First-principles data

orthorhombic ordered Sr0.5Ca1.5Au3Ag (space group F222, no. 22) by DFT (r2SCAN) -> mean distance from Ca to its 12 nearest neighbours 3.272 Å